| compound | case | functional | remark | result |
|---|---|---|---|---|
| β-Si$_{3}$N$_{4}$(0001) with surface densities of 6.0 nm⁻² for NH$_{2}$ and 6.0 nm⁻² for NH | band of the scissor of CH2 bonded to two C (one mode per cell) at the reacting site after the step N-H* + Si(nPr)Cl3 → N-Si(nPr)Cl2* + HCl, 1.5 nm² cell | r2SCAN+rVV10 | not checked against measurements; the product may have lower forms | IR intensity per cell with the field normal to the surface 0.5 km/mol |
| splitting by F⁻, with water as the solvent, of the Zr–N bond in the ZrF$_{3}$-NHZr(OH)$_{3}$ cluster used to model the oxidised surface of a nitride of zirconium | 3 further explicit waters, etchant at 1 mol/L, a path on which the metal first binds the new group | ωB97M-V/C-PCM//B3LYP-D4 | this method missed its lab check; the change with temperature is unreliable; the metal has fewer neighbors than in many solids, so may react far more easily than its film; the metal may hold too few waters; ωB97M-V's barriers on metals are below measured ones; forms with a further bridge, which can be much lower, were left out | log10(k$_{Eyring}$/s⁻¹) per bond at 80 °C with 1 mol/L etchant -2.8 |
| clean Si(001)-2×1, strained by +1.5% in its plane | neutral C atom on Si's site, 2.44 nm² cell | r2SCAN+rVV10 | - | mean length of the C atom's bonds to the host (in the top atomic layer) 1.85 Å; mean length of the C atom's bonds to the host (in the second atomic layer) 1.99 Å; mean length of the C atom's bonds to the host (in the third atomic layer (between the dimer rows)) 2.04 Å; mean length of the C atom's bonds to the host (in the third atomic layer (under a dimer row)) 1.97 Å; mean length of the C atom's bonds to the host (in the fourth atomic layer (between the dimer rows)) 2.04 Å; mean length of the C atom's bonds to the host (in the fourth atomic layer (under a dimer row)) 1.99 Å |
| Ti(N(CH3)2)2Cp adsorbed on Si-terminated TiSi(210) (axes b < c < a) | - | optB88-vdW//rev-vdW-DF2 | the same calculation in rev-vdW-DF2 missed its lab check | ΔE$_{f}$ [Ti(s), CH$_{4}$(g), NH$_{3}$(g), H$_{2}$(g) reference] 5.41 eV |
| surface reaction CH$_{2}$CC_ads → CHCC_ads + H_ads on NiSi(111), Ni/Si termination | - | RPBE//rev-vdW-DF2 | not checked against measurements | reaction energy at infinite separation of the adsorbed species -0.20 eV |
| amorphous In-Ga-O with In:Ga = 1:5 | In atom (bonded to 6 O; 2.47 Å from the defect) at interstitial H (charge -1; as H on metal; nearest metals Ga at 1.6 Å, In at 2.5 Å, Ga at 3.0 Å, Ga at 3.2 Å and Ga at 3.5 Å) | DFT (r2SCAN) | such values missed their lab check, which had only other elements; a learned potential made the glass; usually not the lowest form at this charge | C_Q (e²qQ/h) of ¹¹⁵In 113 MHz; electric field gradient asymmetry parameter 0.35 |
| 14-cation-layer α-Al$_{2}$O$_{3}$(01$\bar{1}$2) slab (corundum, R$\bar{3}$c) in vacuum | indexed on a 4.8 × 4.8 × 13.0 Å cell, bare | r2SCAN+rVV10 | not checked against measurements | interlayer separation Δz between cation planes 1 and 2 (plane 1 at the surface, two-face average) 1.277 Å; interlayer separation Δz between cation planes 2 and 3 (plane 1 at the surface, two-face average) 2.116 Å; interlayer separation Δz between cation planes 3 and 4 (plane 1 at the surface, two-face average) 1.400 Å; interlayer separation Δz between cation planes 4 and 5 (plane 1 at the surface, two-face average) 2.059 Å; interlayer separation Δz between cation planes 5 and 6 (plane 1 at the surface, two-face average) 1.415 Å; interlayer separation Δz between cation planes 6 and 7 (plane 1 at the surface, two-face average) 2.058 Å |
| t-HfO$_{2}$:Al (P42/nmc) with 6.25% Al on the cation sublattice and 1.56% charge-compensating V_O on the O sublattice | clamped to the polar phase's (001) plane at -1% biaxial strain, in its own lowest orientation, one quasi-random Hf30Al2O63 cell | DFT (r2SCAN) | not checked against measurements; the tetragonal cell is distorted, and is tetragonal only on average | ε$_{∞}$ (mean) 4.60 |
| H–Si(110) (every top-layer Si singly H-terminated) | reaction Si-H* + SiH4 → Si-SiH3* + H2, 1.25 nm² cell, gas at 10 Pa | transition-state theory on optB88-vdW//r2SCAN+rVV10 | r2SCAN+rVV10 missed its lab check on sticking probabilities; a lower path may exist | lg(r$_{net}$ / s⁻¹) per site, competing pathways excluded, T = 150 °C -26.1; lg(r$_{net}$ / s⁻¹) per site, competing pathways excluded, T = 250 °C -20.6; lg(r$_{net}$ / s⁻¹) per site, competing pathways excluded, T = 350 °C -16.9; lg(r$_{net}$ / s⁻¹) per site, competing pathways excluded, T = 450 °C -14.1 |
| the gas-phase dissociation Ge(vinyl)2 → Ge(vinyl) + C2H3 | - | B2GP-PLYP-D3(BJ)//ωB97X-D3(BJ) | not checked against measurements | bond dissociation energy at 0 K 3.27 eV |
| alpha-Ge | magnesium hopping between interstitial positions, path: the lowest for long-range travel, charge +2 | hybrid DFT (HSE06) | the same calculation in r2SCAN missed its lab check | minimum eigenvalue of ΔP$_{ij}$ = P$_{ij}$(saddle) − ⟨P$_{ij}$(ground state)⟩, averaged over orientations, P being the elastic dipole tensor (positive for expansion) -1.0 eV; second-largest eigenvalue of the migration dipole tensor P$_{sad}$ − ⟨P$_{gs}$⟩, ground state averaged over its orientations, positive sign for dilation 4.1 eV; largest principal value of the saddle-point elastic dipole tensor relative to the orientationally averaged ground-state dipole tensor (positive for lattice expansion) 4.1 eV |
| aminated m-HfO$_{2}$(001) surface with 3.8 bridging NH$_{2}$ and 3.8 bridging OH groups per nm², following uptake of 7.6 HCl molecules per nm² | 1.05 nm² cell | r2SCAN+rVV10 | a rebuilt layer, which a real surface needn't reach; the starting surface has a lower form | pre-modification mean Bader charge of surface Hf that becomes bonded to 1 added Cl 2.69 e; mean net atomic charge (Bader) after modification, surface Hf with 1 added Cl neighbours 2.71 e; mean length of the intact back bonds to N, O before the modification (surface Hf bonded to 1 Cl of the added atoms) 2.142 Å; mean length of the intact back bonds to N, O after the modification (surface Hf bonded to 1 Cl of the added atoms) 2.125 Å |